compound; symmetry; case; functional; remark; result
SnGeSe4; P2/m; (100) in-plane biaxial strain of +3%; PBE+D3(BJ); -; "D(E) averaged from about 0.2 eV below to about 0.2 eV above EF 0.235 states/eV per atom; average in-plane stress (tensile positive) 2.560 GPa"
VW2S4Se2; -; ultrathin sheet; r2SCAN; -; "D(E) averaged from about 0.2 eV below to about 0.2 eV above EF 0.213 states/eV per atom; spin polarisation near the Fermi level -17.14 %; largest local spin magnetic moment μ_spin 0.743 μB"
Mo2NbHfC2; P3m1; -; r2SCAN; -; D(E) averaged from about 0.2 eV below to about 0.2 eV above EF 0.416 states/eV per atom
VW; Pm-3m; -; PW91; -; "D(E) averaged from about 0.2 eV below to about 0.2 eV above EF 0.784 states/eV per atom; average Fermi velocity 5.835 10⁵ m/s"
SnCuO2; P4mm; -; rev-vdW-DF2; doubtful; D(E) averaged from about 0.2 eV below to about 0.2 eV above EF 0.409 states/eV per atom
dinickel phosphide; P-62m; -; PBEsol; -; D(E) averaged from about 0.2 eV below to about 0.2 eV above EF 0.639 states/eV per atom
PdPtGeSi; Pmn2_1; uniaxial strain ε = +2% along [001]; LDA; -; D(E) averaged from about 0.2 eV below to about 0.2 eV above EF 0.258 states/eV per atom
Ru2CuAl6; C2/m; +3% shear strain between [010] and [100]; PBEsol; -; "D(E) averaged from about 0.2 eV below to about 0.2 eV above EF 0.210 states/eV per atom; total energy per atom referenced to zero strain 5.134 meV per atom"
Ge3Si2C3; Pm; (100) in-plane biaxial strain of +2.4%; GFN1-xTB (tight binding); -; "D(E) averaged from about 0.2 eV below to about 0.2 eV above EF 0.041 states/eV per atom; total energy per atom referenced to zero strain 9.985 meV per atom; average in-plane stress (tensile positive) 4.435 GPa"
PtTi3Si4; Pm; (001) in-plane biaxial strain of +1.5%; PBEsol; -; "D(E) averaged from about 0.2 eV below to about 0.2 eV above EF 0.670 states/eV per atom; total energy per atom referenced to zero strain 3.731 meV per atom; average in-plane stress (tensile positive) 2.676 GPa"
AuNi4Mn2Si; R-3m; -; PBEsol; -; "D(E) averaged from about 0.2 eV below to about 0.2 eV above EF 0.701 states/eV per atom; spin polarisation near the Fermi level -27.20 %; largest local spin magnetic moment μ_spin 3.204 μB"
Ni3CoGe2Si2; P4mm; uniaxial strain ε = -0.8% along [001]; SCAN; -; D(E) averaged from about 0.2 eV below to about 0.2 eV above EF 0.195 states/eV per atom
Al5Mo3; P4/mmm; [110]–[001] shear strain: +4.5%; LDA; -; "D(E) averaged from about 0.2 eV below to about 0.2 eV above EF 0.655 states/eV per atom; total energy per atom referenced to zero strain 7.937 meV per atom; shear stress 3.874 GPa"
Ba2Hf2P3Cl3; P-6m2; -4.5% biaxial strain in the (0001) plane, other dimensions held; PBEsol; -; "D(E) averaged from about 0.2 eV below to about 0.2 eV above EF 0.225 states/eV per atom; average in-plane stress (tensile positive) -4.897 GPa"
WNbCN; Pmm2; [010]–[001] shear strain: +6.75%; PBE; -; "D(E) averaged from about 0.2 eV below to about 0.2 eV above EF 0.109 states/eV per atom; total energy per atom referenced to zero strain 31.87 meV per atom; shear stress 13.94 GPa"
HfNbN2; P-6m2; -; TPSS; -; "D(E) averaged from about 0.2 eV below to about 0.2 eV above EF 0.343 states/eV per atom; average Fermi velocity 4.577 10⁵ m/s"